At the r2SCAN+rVV10 level, eta-trimanganese dinitride (I4/mmm, No. 139) ([001] axis strained uniaxially by -0.8%) shows an atomic volume of 10.4 Å^3/atom.